Sr₂MnTaO₆ in #12; r²SCAN+U; ΔH_f: -3.09 eV/atom
Y3CSb in P4/mbm; rev-vdW-DF2; total magnetic moment per atom: 0.00 μB per atom